Calculated properties

## Na2AlTaO5 (Cc)
HSE06 hybrid DFT results
calculated electronic band gap: 4.2 eV

## Zn4SbTe2I (I-42m)
r2SCAN meta-GGA results
formation energy per atom: -0.4 eV per atom

## GaAlSb2 (P-4m2), temperature: 300, bands: hse06, carriers: electrons, doping: 19
strained cells' levels (r2SCAN, without spin-orbit coupling) results
electron deformation potential: 5.2 eV

## NiMoN2 (P6_3/mmc)
r2SCAN meta-GGA results
energy above the lowest-energy combination of other phases: 59 meV/atom
E_coh: 5.24 eV per atom

## Y3GeSi5 (P-62m)
r2SCAN meta-GGA results
magnetic moment: 0.0 Bohr magnetons per atom

## cubic mercury telluride (F-43m)
the RPA on the bulk modulus (on r2SCAN's orbitals) results
RPA bulk modulus: 45 GPa
expt.: bulk modulus = 42.3 GPa (zincblende)

## BaTe3O8 (P4_2/m)
HSE06+D3 results
calculated lowest direct bandgap: 3.88 eV
density: 6.65 g/cm^3
energy above the lowest-energy combination of other phases: -2 meV/atom

## BeAl2SiP4 (I-4)
G0W0 from r2SCAN results
smallest direct bandgap in single-shot GW (G₀W₀) with spin–orbit effects: 2.29 eV
calculated direct QP gap minus fundamental QP gap (G_0W_0, SOC included): 0.00 eV

## Li2TiS3 (C2/m)
TASK results
calculated Eg,dir^TASK − Eg,fund^TASK: 0.17 eV

## Pb2Dy2O7 (Fd-3m)
r2SCAN meta-GGA results
mean atomic volume: 14 Å³ per atom

## NaNbTe2 (P6_3/mmc), (10-12) facet
r2SCAN meta-GGA results
surface formation energy: 0.5 J m⁻²

## NiCu2ZnGa (I4mm)
r2SCAN meta-GGA results
density: 8.84 g/cm^3
energy above the lowest-energy combination of other phases: 52 meV/atom
E_coh: 3.52 eV per atom
Fermi-level density of states: 0.31 per eV per atom

## TaIrPtAu (I-4m2)
r2SCAN meta-GGA results
mean atomic volume: 16 Å³ per atom

## Sn2SbAs3 (Imm2)
r2SCAN+rVV10 results
density: 6.58 g/cm^3
energy above the lowest-energy combination of other phases: 27 meV/atom
E_coh: 3.19 eV per atom
Fermi-level density of states: 0.31 per eV per atom

## CuTa2O6 (copper(II) tantalate) (P2_1/c)
r2SCAN+U results
density: 8.55 g/cm^3

## Mg2NiCu3 (R-3m)
r2SCAN meta-GGA results
calculated electronic band gap: 0.0 eV

## double perovskite strontium aluminum niobate
HSE06 hybrid DFT results
calculated lowest direct bandgap: 4.61 eV
density: 5.54 g/cm^3
energy above the lowest-energy combination of other phases: -30 meV/atom

## Re2BeB2 (P4/mbm)
r2SCAN, from the Fermi surface results
directionally averaged Drude plasma energy: 3.25 eV

## Si28B4C31 (P-43m)
r2SCAN meta-GGA results
static dielectric constant κ: 10

## Li2TaNbO6 (R3)
r2SCAN with independent particles and HSE06's gap, at long wavelengths results
independent-particle birefringence Δn in the long-wavelength limit: 0.055
static refractive index in the independent-particle approximation: 2.12

## InGa10N11 (Imm2)
r2SCAN meta-GGA results
mean atomic volume: 12 Å³ per atom

## Ti3AlO (Cmcm)
r2SCAN meta-GGA results
300 K resistivity of 8-nm-wide square nanowires from r2SCAN, corrected for spin-orbit interaction where applicable: 33.5 uOhm cm
r2SCAN Drude scattering time τ of electrons at room temperature, including any SOC correction: 10.9 fs
Ziman resistivity ρe-ph at T = 77 K (r²SCAN plus SOC correction, if any): 4.82 uOhm cm
unscreened free-carrier plasma energy (r2SCAN meta-GGA, any SOC correction included): 3.02 eV
temperature coefficient of the phonon-limited resistivity at room temperature (r2SCAN, with any spin-orbit correction): 0.401 % per K
ρ_max/ρ_min over directions (r2SCAN, SOC-corrected where applicable): 3.87

## RbKTe2 (P-62m)
r2SCAN+rVV10 with independent particles and HSE06's gap, at long wavelengths results
independent-particle birefringence Δn in the long-wavelength limit: 0.740
static refractive index in the independent-particle approximation: 2.13

## Be12SiB6 (Pmm2)
r2SCAN meta-GGA results
formation energy per atom: 0.0 eV per atom

## CuRhSe2S2 (P21/c)
r2SCAN meta-GGA results
density: 6.12 g/cm^3
energy above the lowest-energy combination of other phases: 51 meV/atom
E_coh: 3.72 eV per atom
Fermi-level density of states: 0.35 per eV per atom

## MgTi3Pt4Ge4 (P-43m)
r2SCAN meta-GGA results
B0: 150 GPa

## Hf3TaC2N2 (R-3m)
r2SCAN meta-GGA results
spectral width of the transparent region above the lowest plasmon frequency: 0.00 eV
hyperbolic window width ΔE: 0.00 eV
C*: 55
lightness L*: 86
CIE a*: 0.00
CIE b*: 55

## SnTc2O8 (P-3)
vdW-DF3-opt2 results
formation energy per atom: -1.5 eV per atom

## Zr2TaNb6Pb (P4/mmm)
r2SCAN meta-GGA results
ω_log (r2SCAN): 11.0 meV
r2SCAN London penetration depth λL in the clean limit: 56 nm
clean-limit coherence length (r2SCAN): 23 nm
superconducting gap variation over the Fermi surface (r2SCAN): 41 %
r2SCAN-calculated λ × mean-squared phonon energy: 263 meV²
depairing current density Jd of the defect-free crystal: 141 MA/cm²

## Sc18O4N13H (P4/mmm)
r2SCAN meta-GGA results
magnetic moment: 0.0 Bohr magnetons per atom

## Mg2GeTe4 (Pnma)
r2SCAN meta-GGA results
mean atomic volume: 31 Å³ per atom

## MgHf3S6 (C2/m)
r2SCAN+rVV10 results
density: 6.15 g/cm^3
energy above the lowest-energy combination of other phases: 27 meV/atom
E_coh: 5.79 eV per atom
Fermi-level density of states: 0.33 per eV per atom